Calculated properties

At the r2SCAN+rVV10 level, atomic H adsorbed on bare Si(100), with buckled dimers (p(2×2)) (coverage 0.85 per nm²) shows a shortest bond from adsorbate H to surface Si of 1.49 Å.
According to r2SCAN+rVV10, monoclinic (P21/c) ZrO2 where Al and Si occupy 12.5% and 6.25% of the cation sites and compensating vacancies occupy 3.12% of the O sites (fully relaxed Zr26Al4Si2O62 supercell, one special quasi-random structure) (remark: not checked against measurements) has a shortest edge of the pseudocubic cell of 5.095 Å, a middle edge of the pseudocubic cell of 5.096 Å and a longest edge of the pseudocubic cell of 5.297 Å.
At the r2SCAN+rVV10 level, the tetragonal P42/nmc phase of HfO2 with V substituting on 12.5% of the cation sublattice, charge-balanced by vacancies on 3.12% of the cation sites (fully relaxed Hf27V4O64 supercell, one special quasi-random structure) (remark: not checked against measurements; the tetragonal cell is distorted, and is tetragonal only on average) shows a mean optical permittivity of 4.96.
According to DFT (r2SCAN), the coincidence interface of Ir(111) with N-terminated wurtzite AlN(000-1) (4:3 supercell match, relative rotation 30°, with the strain (1% and 1%) applied to AlN) (remark: this method missed its lab check; an idealized interface) has a work of adhesion of 3.05 J/m² and a work of separation (each face keeping its interfacial atoms) of 4.18 J/m².
At the PBE0-D3(BJ)//ωB97X-D3(BJ) level, the gas-phase ion-pair formation e⁻ + ZrCl3(SMe) → ZrCl2(SMe)⁺ + Cl⁻ + e⁻ (remark: not checked against measurements) shows a thermochemical threshold energy at 0 K of 8.62 eV.
At the ωB97X-D3(BJ) level, an intermediate of the gas-phase reaction Zr(N(CH3)2)4 + cyclo[NHSiH2NHSiH2] → Zr(NHSiH2NHSiH2N(CH3)2)(N(CH3)2)3 (singlet, with both the old and the new bonds; second reactant: a molecular model of a silazane ring of two Si; surface modeled: silicon nitride) (remark: a structure keeps a stray imaginary mode) shows an entropy at 298 K and 1 bar relative to the separated reactants of -220.1 J/(mol K).
According to r2SCAN+rVV10, 4-hydroxypent-3-en-2-one adsorbed on the bare Ru(0001) surface (molecular adsorption, coverage 0.99 nm⁻²) has a net Bader charge on the adsorbate of -0.59 e and a work function change on adsorption of -1.20 eV.
At the ωB97M-V//ωB97X-D3(BJ) level, the gas-phase dissociative ionization e⁻ + CHI2 → CI2⁺ + H + 2 e⁻ (remark: not checked against measurements) shows a thermochemical threshold energy at 0 K of 12.11 eV.
According to DFT (r2SCAN), an added Rh atom in a-Ta50N32O18 (relaxation started from the biggest holes in the network, averaged over sites) (remark: not checked against measurements; a learned potential made the glass; the glass settled further at some sites) has a solution energy (against bulk Rh) of -0.16 eV.
At the scalar-relativistic r2SCAN level, a neutral Be atom interacting with a neutral Os atom in vacuum (unrestricted formalism, lowest electronic state obtained) shows an expectation value of S² (0.15 Å apart) of 0.00, an expectation value of S² (0.2 Å apart) of 0.00, an expectation value of S² (0.25 Å apart) of 0.00, an expectation value of S² (0.3 Å apart) of 0.00, an expectation value of S² (0.35 Å apart) of 0.00 and an expectation value of S² (0.4 Å apart) of 0.00.
According to harmonic transition-state theory on optB88-vdW//rev-vdW-DF2, the reaction Al(N(CH3)2)(acac)* → Al(acac)* + N(CH3)2* on Al-terminated θ-CuAl2(001) (acac: acetylacetonate) (remark: the same calculation in rev-vdW-DF2 missed its lab check on barriers) has a log10 of the forward rate constant in s⁻¹ (200 °C) of 0.8, a log10 of the forward rate constant in s⁻¹ (300 °C) of 3.0 and a log10 of the forward rate constant in s⁻¹ (400 °C) of 4.5.
At the DFT (PBEsol) level, polar orthorhombic (Pca21) ZrO2 with Sr on 9.38% of the cation sites and compensating vacancies on 4.69% of the O sites (fully relaxed Zr29Sr3O61 supercell, one special quasi-random structure) (remark: not checked against measurements) shows a Hill bulk modulus of 180 GPa and a Hill shear modulus of 73 GPa.